Computed values

When the Rh(211)-mediated conversion of Rh(cyclo[C(CHCH3)CHCHCHCH])(1,3-CHD)* to Rh(1,3-CHD)* and cyclo[C(CHCH3)CHCHCHCH]* (chd: 1,3-cyclohexadiene) is calculated with rev-vdW-DF2, the Rh-C separation at the saddle point for the dissociating bond is 2.44 angstrom, the absolute value of the transition-state imaginary frequency, frozen slab is 80 cm-1, the net atomic Bader charges summed over the adsorbate in the transition state is -0.31 e and the zero-point energy contribution to the forward activation barrier is -0.05 eV.